Computed values

HSE06+D3(BJ) gives a sheet of Bi5SbS3Te6 (space group Cm) (1 layer) a conduction-band effective mass of 0.15 m_e.